PET-OMat-S (machine-learned potential) run on NbTaCN in P6_3mc, (0001) plane strained biaxially by +1.6%, remaining dimensions unchanged finished: energy difference ΔE with respect to the unstrained lattice = 11.41 meV atom⁻¹, avg. in-plane stress (+ = tension) = 9.714 GPa
PBE run on AlSc5N6 in C2/m, [100] axis strained by +1%, remaining dimensions unchanged finished: energy difference ΔE with respect to the unstrained lattice = 1.347 meV atom⁻¹, axial stress under uniaxial loading (tensile positive) = 4.234 GPa
SevenNet-l3i5 (machine-learned potential) run on MnFePtNi in Pmmm, +2.25% shear strain between [100] and [010] finished: energy difference ΔE with respect to the unstrained lattice = 1.186 meV atom⁻¹, stress in shear = 1.339 GPa
PET-OMat-S (machine-learned potential) run on Ag5Ge2 in R-3m, under biaxial strain of +0.5% in the (10-10) plane finished: energy difference ΔE with respect to the unstrained lattice = 0.153 meV atom⁻¹, avg. in-plane stress (+ = tension) = 0.230 GPa
PET-OMat-S (machine-learned potential) run on WMoSi4 in C2/m, -1% uniaxial strain along [100] finished: energy difference ΔE with respect to the unstrained lattice = 1.801 meV atom⁻¹, axial stress under uniaxial loading (tensile positive) = -4.280 GPa
PET-OMAD-S (machine-learned potential) run on cubic LaAlO3 in Pm-3m, -2% uniaxial strain along [110] finished: energy difference ΔE with respect to the unstrained lattice = 4.907 meV atom⁻¹, axial stress under uniaxial loading (tensile positive) = -7.423 GPa
MEAM (force field) run on MnFeNi2 in I-4m2, -1.5% uniaxial strain along [100] (remark: not the ground state) finished: energy difference ΔE with respect to the unstrained lattice = 0.840 meV atom⁻¹, axial stress under uniaxial loading (tensile positive) = -1.523 GPa
PBEsol run on TiPtSi in Pnma, -4.5% biaxial strain in the (001) plane finished: energy difference ΔE with respect to the unstrained lattice = 70.84 meV atom⁻¹, avg. in-plane stress (+ = tension) = -18.50 GPa
PET-OMAD-S (machine-learned potential) run on BiSb5Se9, sheet, +0.8% uniaxial strain in its plane, at right angles to a shortest lattice vector finished: energy difference ΔE with respect to the unstrained lattice = 0.261 meV atom⁻¹, 2D uniaxial stress σ (positive in tension) = 0.363 N/m
PBE run on ordered In2.5Al0.5N2P in Cm, +2.4% uniaxial deformation along [100] finished: energy difference ΔE with respect to the unstrained lattice = 3.559 meV atom⁻¹, axial stress under uniaxial loading (tensile positive) = 2.722 GPa
PBEsol run on SnCu2Ag in Pmm2, -1.5% uniaxial deformation along [001] finished: energy difference ΔE with respect to the unstrained lattice = 0.779 meV atom⁻¹, axial stress under uniaxial loading (tensile positive) = -1.168 GPa
PET-MAD-S 1.6 (machine-learned potential) run on zinc-blende Si0.5Ge0.5, under biaxial strain of -0.75% in the (001) plane finished: energy difference ΔE with respect to the unstrained lattice = 0.918 meV atom⁻¹, avg. in-plane stress (+ = tension) = -0.961 GPa
PBEsol run on Y2GaSc2N5 in I4/mmm, +1% uniaxial deformation along [100] finished: energy difference ΔE with respect to the unstrained lattice = 1.156 meV atom⁻¹, axial stress under uniaxial loading (tensile positive) = 2.979 GPa
PET-OMat-S (machine-learned potential) run on potarite (HgPd) in P4/mmm, under biaxial strain of +3% in the (001) plane finished: energy difference ΔE with respect to the unstrained lattice = 6.669 meV atom⁻¹, avg. in-plane stress (+ = tension) = 1.665 GPa
Stillinger-Weber (force field) run on cubic cadmium sulfide in F-43m, under biaxial strain of -0.75% in the (111) plane finished: energy difference ΔE with respect to the unstrained lattice = 1.224 meV atom⁻¹, avg. in-plane stress (+ = tension) = -1.064 GPa
PET-OMAD-S (machine-learned potential) run on ordered SrHf0.5Ti0.5O3 in Fm-3m, (001) plane strained biaxially by +2%, remaining dimensions unchanged finished: energy difference ΔE with respect to the unstrained lattice = 12.53 meV atom⁻¹, avg. in-plane stress (+ = tension) = 7.490 GPa